crystal & symmetry & case & functional & electronic DOS in a window of about ±0.2 eV centered on the Fermi energy [states/eV per atom] \\
\hline
TaP4 & P4/mmm & (101) surface, 10.8 Å film & DFT (r2SCAN) & 0.420 \\
B11 TiAg & P4/nmm & - & DFT (LDA) & 0.501 \\